Calculated properties

Sr7Cu16HgO24 (Pmm2) by r²SCAN+U -> volumetric mass density 5.84 g/cc, energy relative to competing phases 38 meV per atom
orthorhombic digallium triselenide by r²SCAN+rVV10 -> volumetric mass density 5.04 g/cc, energy relative to competing phases 7 meV per atom, E_coh per atom 3.51 eV/atom [lab value: Ga2Se3 (phase not stated): cohesive energy 3.37 eV per atom (heats of formation)]
tetragonal Ba6MgPd2W3O18 (I4/mmm) by DFT-r2SCAN -> volumetric mass density 7.51 g/cc, energy relative to competing phases 63 meV per atom, E_coh per atom 5.83 eV/atom
hexagonal Ru2Ir3B3 (P-6m2) by DFT-r2SCAN -> volumetric mass density 14.92 g/cc, energy relative to competing phases 44 meV per atom, E_coh per atom 6.77 eV/atom, DOS at the Fermi level 0.42 per eV per atom
monoclinic Ag2In8As7Te3 (C2) by DFT-r2SCAN -> volumetric mass density 5.67 g/cc, energy relative to competing phases 38 meV per atom, E_coh per atom 2.92 eV/atom, DOS at the Fermi level 0.16 per eV per atom
monoclinic CrCoB8 (P2/m) by DFT-r2SCAN -> volumetric mass density 4.51 g/cc, energy relative to competing phases 33 meV per atom, E_coh per atom 5.93 eV/atom, DOS at the Fermi level 0.14 per eV per atom
K2Zn13Te14 (P-4m2) by DFT-r2SCAN -> volumetric mass density 5.31 g/cc, energy relative to competing phases 29 meV per atom, E_coh per atom 2.44 eV/atom
tetragonal Cd14SnTe16 (I-42m) by r²SCAN+rVV10 -> volumetric mass density 5.69 g/cc, energy relative to competing phases 90 meV per atom, E_coh per atom 2.40 eV/atom
rhombohedral Co3TeO6 (tricobalt tellurate) (R3) by r²SCAN+U+rVV10 -> volumetric mass density 6.21 g/cc
tetragonal KBa3Sn2TaO10 (P4/nmm) by DFT-r2SCAN -> volumetric mass density 6.80 g/cc, energy relative to competing phases 4 meV per atom, E_coh per atom 5.61 eV/atom
orthorhombic W8MnAl (Cmmm) by DFT-r2SCAN -> volumetric mass density 16.62 g/cc, energy relative to competing phases 70 meV per atom, E_coh per atom 7.05 eV/atom, DOS at the Fermi level 0.34 per eV per atom
hexagonal Mg2CoGa (P63/mmc) by r²SCAN+rVV10 -> volumetric mass density 4.46 g/cc, energy relative to competing phases 124 meV per atom, E_coh per atom 2.93 eV/atom, DOS at the Fermi level 0.53 per eV per atom
triclinic CuHgBe2InTe5 (P1) by DFT-r2SCAN -> volumetric mass density 6.18 g/cc, energy relative to competing phases 25 meV per atom, E_coh per atom 2.92 eV/atom
hexagonal Ta7MoN8 (P-6) by DFT-r2SCAN -> volumetric mass density 13.54 g/cc, energy relative to competing phases 52 meV per atom, E_coh per atom 7.43 eV/atom, DOS at the Fermi level 0.24 per eV per atom
orthorhombic Co2MnGe (Cmcm) by DFT-r2SCAN -> volumetric mass density 8.78 g/cc, energy relative to competing phases 53 meV per atom, E_coh per atom 4.34 eV/atom, DOS at the Fermi level 0.36 per eV per atom
tetragonal Tc5Ge2As5 (P-4n2) by r²SCAN+rVV10 -> volumetric mass density 8.72 g/cc, energy relative to competing phases 46 meV per atom, E_coh per atom 4.99 eV/atom, DOS at the Fermi level 0.37 per eV per atom